Computed values

- Ag1 Ba1 F1 Se1 (space group P4/nmm, no. 129): PBEsol, with the gap widened to HSE06's electronic part of the relative permittivity after widening the bandgap to that of HSE06 5.0, static permittivity ε_s (HSE06-corrected band gap) 17.1
- ordered CdSe0.5S0.5 (space group I-42d, no. 122), carriers: both: PBEsol, with the gap widened to HSE06's electronic part of the relative permittivity after widening the bandgap to that of HSE06 5.8, static permittivity ε_s (HSE06-corrected band gap) 9.7
- Cs1 Er1 S2 (space group R-3m, no. 166): PBEsol, with the gap widened to HSE06's (remark: 4f levels left out) electronic part of the relative permittivity after widening the bandgap to that of HSE06 4.6, static permittivity ε_s (HSE06-corrected band gap) 13.9
- Cd2ZnSe3 (space group Imm2): PBEsol, with the gap widened to HSE06's electronic part of the relative permittivity after widening the bandgap to that of HSE06 6.3, static permittivity ε_s (HSE06-corrected band gap) 9.9
- Pt1 S1 Sn1 (space group P2_13, no. 198): PBEsol, with the gap widened to HSE06's electronic part of the relative permittivity after widening the bandgap to that of HSE06 18.1, static permittivity ε_s (HSE06-corrected band gap) 25.7
- ordered Cd0.5Zn0.5Se (space group P-4m2, no. 115): PBEsol, with the gap widened to HSE06's electronic part of the relative permittivity after widening the bandgap to that of HSE06 6.2, static permittivity ε_s (HSE06-corrected band gap) 9.9
- Ac1 Al1 O3 (space group Pm-3m, no. 221): PBEsol, with the gap widened to HSE06's electronic part of the relative permittivity after widening the bandgap to that of HSE06 4.0, static permittivity ε_s (HSE06-corrected band gap) 25.1
- NdCdAsO (space group P4/nmm): PBEsol, with the gap widened to HSE06's (remark: 4f levels left out) electronic part of the relative permittivity after widening the bandgap to that of HSE06 9.4, static permittivity ε_s (HSE06-corrected band gap) 29.3
- Hf1 S3 Sn1 (space group Pnma, no. 62): PBEsol, with the gap widened to HSE06's electronic part of the relative permittivity after widening the bandgap to that of HSE06 8.8, static permittivity ε_s (HSE06-corrected band gap) 23.5
- chalcopyrite BeSnP2: PBEsol, with the gap widened to HSE06's electronic part of the relative permittivity after widening the bandgap to that of HSE06 9.6, static permittivity ε_s (HSE06-corrected band gap) 11.5
- AgAlTe2 (space group I-42d), carriers: electrons: PBEsol, with the gap widened to HSE06's electronic part of the relative permittivity after widening the bandgap to that of HSE06 7.5, static permittivity ε_s (HSE06-corrected band gap) 9.5
- Al1 Ga2 N3 (space group Imm2, no. 44): PBEsol, with the gap widened to HSE06's electronic part of the relative permittivity after widening the bandgap to that of HSE06 4.8, static permittivity ε_s (HSE06-corrected band gap) 9.1
- Li2 S4 W1 (space group P-42m, no. 111): PBEsol, with the gap widened to HSE06's electronic part of the relative permittivity after widening the bandgap to that of HSE06 3.2, static permittivity ε_s (HSE06-corrected band gap) 4.0
- Ge1 In1 O3 (space group C2/m, no. 12), carriers: electrons: PBEsol, with the gap widened to HSE06's electronic part of the relative permittivity after widening the bandgap to that of HSE06 3.9, static permittivity ε_s (HSE06-corrected band gap) 11.3
- Ag1 Al1 Mg2 Te4 (space group I-42m, no. 121): PBEsol, with the gap widened to HSE06's electronic part of the relative permittivity after widening the bandgap to that of HSE06 6.0, static permittivity ε_s (HSE06-corrected band gap) 8.3
- Al1 Cu1 Se1 Te1 (space group Cc, no. 9): PBEsol, with the gap widened to HSE06's electronic part of the relative permittivity after widening the bandgap to that of HSE06 7.4, static permittivity ε_s (HSE06-corrected band gap) 9.2